DFT results

Q: What does r2SCAN meta-GGA give for one fluorine atom introduced into the amorphous WSi$_2$ structure (saddle point that sets the percolation threshold energy in one cell, nearby Si at 1.69, 2.31 and 2.60 Å, not ZPE-corrected) (remark: not checked against measurements; a most stable site has a host atom moved to another place, and a lower one may have been missed; an unconverged hop may be higher; for H in metallic glasses such barriers are mostly above the measured ones; a learned potential made the glass)?
A: The E$_a$,diff is 2.89 eV.

Task: estimate the RPBE on rescaled r2SCAN geometries result for one bromine atom introduced into the amorphous Ta$_2$N structure (in one cell, at the highest saddle of the easiest endless path, with nearby atoms Ta 2.42, Ta 2.43, Ta 2.56, N 2.66, Ta 2.67, N 2.72, N 2.73, Ta 2.76, Ta 2.95 Å away, without zero-point energy) (remark: not checked against measurements; a most stable site has a host atom moved to another place, and a lower one may have been missed; an unconverged hop may be higher; for H in metallic glasses such barriers are mostly above the measured ones; a learned potential made the glass).
Answer: E$_a$,diff 4.21 eV

Q: What does RPBE on rescaled r2SCAN geometries give for an extra O atom in amorphous Ru70Ta30 (in one cell, at the highest saddle of the easiest endless path, with nearby atoms Ta 1.96, Ta 1.97, Ru 2.12 Å away, without zero-point energy) (remark: not checked against measurements; the glass itself settled at a site, which makes this unsure; a most stable site has a host atom moved to another place, and a lower one may have been missed; for H in metallic glasses such barriers are mostly above the measured ones; a learned potential made the glass)?
A: The E$_a$,diff is 1.66 eV.

Q: What does RPBE on rescaled r2SCAN geometries give for one carbon atom introduced into the amorphous Ti$_{35}$Si$_{22}$N$_{43}$ structure (one cell, migration-limiting saddle on the easiest endless route, neighbours Si 1.87 Å, Ti 1.97 Å, Ti 1.98 Å, zero-point energy not included) (remark: not checked against measurements; a site's energy may be too low, if the glass itself settled; a cell of the glass isn't fully settled; the settled glass's own saddles weren't calculated, which makes the barrier unsure; a most stable site has a host atom moved to another place, and a lower one may have been missed; for H in metallic glasses such barriers are mostly above the measured ones; a learned potential made the glass)?
A: The E$_a$,diff is 2.03 eV.

Task: estimate the r2SCAN meta-GGA result for one oxygen atom introduced into the amorphous WN structure (averaged over supercells, no ZPE correction) (remark: not checked against measurements; one hop may have a higher saddle; an unconverged hop may be higher; leaves out a cell with no converged saddle; for H in metallic glasses such barriers are mostly above the measured ones; a learned potential made the glass).
Answer: E$_a$,diff 2.64 eV

Task: estimate the PBEsol on rescaled r2SCAN geometries result for an extra F atom in amorphous Ti37Al27C36 (in one cell, at the highest saddle of the easiest endless path, with nearby atoms Al 1.73, Ti 2.01, Al 2.54 Å away, without zero-point energy) (remark: not checked against measurements; a site's energy may be too low, if the glass itself settled; a cell of the glass isn't fully settled; the settled glass's own saddles weren't calculated, which makes the barrier unsure; a most stable site has a host atom moved to another place, and a lower one may have been missed; for H in metallic glasses such barriers are mostly above the measured ones; a learned potential made the glass).
Answer: E$_a$,diff 1.91 eV